monoclinic HfO2 [P21/c], Sn on Hf's site next to interstitial Cu, charge +2, spin 1/2, about C1 symmetry, nucleus: Hf with 7 O at 2.04 to 2.23 Å and 1 Cu at 2.56 Å, 2.56 Å from the atom with the most spin
functional: r2SCAN on HSE06 geometries
net spin within the atom's Voronoi cell: -0.006 electrons

A-La2O3, substitutional Ge on the La site (Ge_La), charge 0, spin 1/2, about C3v symmetry, nucleus: La with 7 O at 2.38 to 2.76 Å, 5.22 Å from the atom with the most spin, mean of 3 alike
functional: r2SCAN on HSE06 geometries
remark: this charge is never the stable one
net spin within the atom's Voronoi cell: 0.001 electrons

HfO4Zr [No. 7], W-Mg pair (W_Hf–Mg_Hf), polar orthorhombic phase, Hf and Zr in alternate (001) planes, charge -1, spin 1/2, about C1 symmetry, nucleus: Hf with 7 O at 2.03 to 2.26 Å, 3.81 Å from the atom with the most spin
functional: DFT-HSE06
net spin within the atom's Voronoi cell: 0.003 electrons
Nd↑ − Nd↓ in the atom's PAW sphere: 0.002 electrons

C [No. 227], Li at a substitutional site (Li_C), charge -1, spin 1, about Cs symmetry, nucleus: C with 4 C at 1.49 to 1.55 Å, 1.49 Å from the atom with the most spin, mean of 2 alike
functional: r2SCAN on HSE06 geometries
net spin within the atom's Voronoi cell: -0.002 electrons

diamond-cubic Ge, Zn interstitial defect (Zn_i), at the measured lattice, charge +1, spin 1/2, about Td symmetry, nucleus: Ge with 4 Ge at 2.44 to 2.45 Å, 5.02 Å from the atom with the most spin, mean of 4 alike
functional: DFT-HSE06
remark: probably depends on the cell's size
net spin within the atom's Voronoi cell: 0.055 electrons
site-projected net spin of s character (PAW sphere): 0.009 electrons
l = 1 component of the spin population in the atom's PAW sphere: 0.028 electrons

4H-CSi, complex of substitutional vanadium on the Si site and substitutional Al on the Si site, 4H polytype, charge -1, spin 1/2, on the hexagonal site of Si and the quasi-cubic site of Si, about Cs symmetry, nucleus: Si with 4 C at 1.86 to 1.89 Å, 3.1 Å from the atom with the most spin, mean of 4 alike
functional: DD-PBE0 on HSE06 geometries
net spin within the atom's Voronoi cell: 0.008 electrons

hexagonal GaN, Fe-As pair (Fe_Ga–As_N), charge +2, spin 5/2, about Cs symmetry, nucleus: Fe with 3 N at 1.91 Å and 1 As at 2.32 Å, part of the defect and with the most spin
functional: DD-PBE0 on HSE06 geometries
remark: a state with opposed spins is lower; not HSE06's ground state
net spin within the atom's Voronoi cell: 3.549 electrons

rutile O2Sn [No. 136], H-In pair (H_i–In_Sn), charge +1, spin 1/2, about C1 symmetry, nucleus: Sn with 6 O at 2.00 to 2.17 Å, 2.17 Å from the atom with the most spin
functional: r2SCAN on HSE06 geometries
net spin within the atom's Voronoi cell: -0.007 electrons

α-quartz O2Si [No. 154], Na-B pair (Na_i–B_Si), charge +1, spin 1/2, about C1 symmetry, nucleus: Si with 4 O at 1.61 to 1.62 Å, 3.82 Å from the atom with the most spin
functional: PBEsol on HSE06 geometries
remark: not fully relaxed
net spin within the atom's Voronoi cell: 0.001 electrons

beta-Si3N4 [P63/m], Al on Si's site next to Si on N's site, charge +1, spin 1/2, on the N site with 3 Si at a mean 1.73 Å, about C1 symmetry, nucleus: Si with 1 N at 1.92 Å, 2 Si at 2.21 Å and 1 Al at 2.49 Å, part of the defect and with the most spin
functional: DFT-HSE06
remark: this charge is never the stable one
net spin within the atom's Voronoi cell: 0.478 electrons
site-projected net spin of s character (PAW sphere): 0.033 electrons
l = 1 component of the spin population in the atom's PAW sphere: 0.218 electrons
Nd↑ − Nd↓ in the atom's PAW sphere: 0.004 electrons

monoclinic ZrO2 [P21/c], Sc on Zr's site next to Sc on Zr's site, charge -1, spin 1/2, about C1 symmetry, nucleus: Sc with 7 O at 2.06 to 2.35 Å, part of the defect, 2.19 Å from the atom with the most spin
functional: DD-PBE0 on HSE06 geometries
remark: this charge is never the stable one
net spin within the atom's Voronoi cell: -0.009 electrons

diamond cubic Si [No. 227], Se-Ge pair (Se_Si–Ge_Si), charge +1, spin 1/2, about C3v symmetry, nucleus: Si with 4 Si at 2.35 to 2.36 Å, 3.67 Å from the atom with the most spin, mean of 3 alike
functional: PBEsol on HSE06 geometries
remark: probably depends on the cell's size
net spin within the atom's Voronoi cell: 0.010 electrons